Calculated properties

1. (0001) Mg₃Au surface (P6₃/mmc), slab thickness = 4.3 Å: DFT-PBEsol calculated band gap 0.00 eV
2. InGaSeTe (R3m), freestanding sheet, 4 layers thick: PET-OMat-S+D3(BJ) (machine-learned potential) cleavage energy 0.31 J/m²